Simulation summary

Crystal	Space group	Case	Theory	Remark	Total energy with respect to the ferromagnetically initialised state [meV per Fe atom]
Fe-langasite Sr3Fe3Si2NbO14	-	magnetic ordering: UUD	DFT-LDA	-	-78.86
orthorhombic FePd3B4	Pmm2	magnetic ordering: UUD	GGA-PBEsol	doubtful	-2.150
D019 Fe3Ga	P63/mmc	spins 120° order	HSE	doubtful	425.3
FePdSe4	C2/m	spins 120° spiral	DFT-LDA	doubtful	19.14
hexagonal NaFeH3	P6_3/mmc	AFM ↑↑↓↓	AM05	doubtful	139.6
cubic TaFe	Pm-3m	noncollinear tetrahedral spin configuration	GGA-PBEsol	doubtful	58.48
cubic Ru2FeAl	Fm-3m	noncollinear tetrahedral spin configuration	GGA-PBEsol	doubtful	77.49
hexagonal FeNiAs	P-62m	magnetic ordering: UUD	r²SCAN	doubtful	-30.44
orthorhombic CsLiFeS2	Cmme	magnetic ordering: UUD	GGA-PBEsol	doubtful	3.571
tetragonal Zr2FeIr	P4/mmm	magnetic ordering: UUD	SCAN+rVV10	doubtful	25.25
rhombohedral LaFeO3	R-3c	AFM ↑↑↓↓	r²SCAN	doubtful	-188.6
FeIr6Al	P4/mmm	spins up-up-down	DFT-LDA	doubtful	-23.41
tetragonal TiFe2In	P4/mmm	+−+− spin arrangement	DFT-LDA	doubtful: it includes the strain energy of another functional's geometry	6.329
monoclinic Fe2RuNi2Cu	C2	magnetic ordering: UUD	HSE	doubtful	151.0
wurtz-stannite Cu2FeSiS4	-	spiral order, spins rotating in 90° steps	HSE	doubtful	-10.17
hexagonal W2Fe3Si	P6_3/mmc	magnetic ordering: UUD	rMS-RPBEl	doubtful	140.4